[HSEsol] CaLiAuAl in Cmc21, on the lattice of CaMgAuAl: average DOS within approximately ±0.2 eV of the Fermi level = 0.378 states/eV per atom
[MACE-MPA-0 (machine-learned potential)] MgSn4S5 in R-3m: K0 = 59 GPa